At the HSE06 hybrid DFT level, Cs3AgAuCl2Br3 [I4mm] shows a V/N of 38.2 A^3/atom.